crystal & method & remark & shortest distance to an Cr atom at the most stable adsorption site [Å] & vertical distance above the outermost atom of the clean surface, at the minimum-energy site [Å] & Bader charge q in the most favorable site [e] & abs(ms) of the adatom from Hirshfeld partitioning, lowest-energy adsorption site [μB] \\
\hline
Rh self-adatom on Rh(111) with 25 at.% Cr in the outermost layer & DFT-PBEsol & the added element's arrangement is assumed & 2.11 & 1.61 & -0.17 & 0.08 \\